First-principles data

LAK on r2SCAN geometries run on a-InGaZnO4 (low density, 5.53 g/cc), In atom (bonded to 5 O; 3.40 Å from the defect) at interstitial H (charge -1; as H on metal; nearest metals Zn at 1.6 Å, Zn at 2.0 Å, Zn at 2.6 Å, Ga at 3.1 Å and Ga at 3.2 Å) (remark: such values missed their lab check, which had only other elements; a learned potential made the glass; usually not the lowest form at this charge) finished: quadrupole coupling constant C_Q of ¹¹⁵In = 116 MHz